With TASK, we obtain for P_S in ordered MgS0.25Te0.75 [Pmm2, #25] (1 in 4) a total magnetization of the cell of 0.978 Bohr magnetons and a largest single-site spin moment (m_max) of 0.345 Bohr magnetons.